Computed values

We ran r²SCAN on Tl2Au4S3 (Pmmn) and found that its Tl RMS displacement per axis at 0 K is 0.050 Å, its Au RMS displacement per axis at 0 K is 0.040 Å and its S RMS displacement per axis at 0 K is 0.055 Å.
When stannite AZTS is calculated with r²SCAN, the Ag RMS displacement per axis at 0 K is 0.057 Å, the Zn RMS displacement per axis at 0 K is 0.050 Å, the Sn RMS displacement per axis at 0 K is 0.040 Å and the S RMS displacement per axis at 0 K is 0.054 Å.